First-principles data

Compound  Case  Method  Remark  Result
bare W(110)  reaction MoCl5 → MoCl4* + Cl* at a full inhibitor layer of 1,3-dimethylimidazol-2-ylidene (bound by IMe → C5H7N2* + ½ H2; 3.4 per nm²), less one molecule per cell,, 1.48 nm² cell  r2SCAN+rVV10  an unconfirmed saddle  atoms-in-molecules (AIM) charge of the reacting Mo atom at the transition state 0.95 e; atoms-in-molecules (AIM) charge of the reacting Cl atom at the transition state -0.65 e
pristine Mo(110)  reaction C3H7Si* → C3H7* + Si* at a full inhibitor layer of trichloro(propyl)silane (bound by Si(nPr)Cl3 → SiC3H7* + 3 Cl*; 2.0 per nm²), 1.54 nm² supercell  r2SCAN+rVV10  other bonds change too  atoms-in-molecules (AIM) charge of the reacting Mo atom at the transition state 0.20 e; atoms-in-molecules (AIM) charge of the reacting Si atom at the transition state -0.02 e; atoms-in-molecules (AIM) charge of the reacting C atom at the transition state -0.45 e
silanol-terminated SiO2(101) in the α-cristobalite structure, α_OH = 4.9 OH/nm² (single silanols only)  reaction O-MoCl3(OH)* + H2O → O-MoCl2(OH)2* + HCl (co-reactant's ligand exchange; following O-H* + MoCl5 → O-MoCl4* + HCl and then O-MoCl4* + H2O → O-MoCl3(OH)* + HCl; the grafted Mo is bonded to one O of the surface), 1.63 nm² surface cell  r2SCAN+rVV10  -  Bader partial charge of the reacting molybdenum atom at the transition state 2.44 e; Bader partial charge of the reacting chlorine atom at the transition state -0.53 e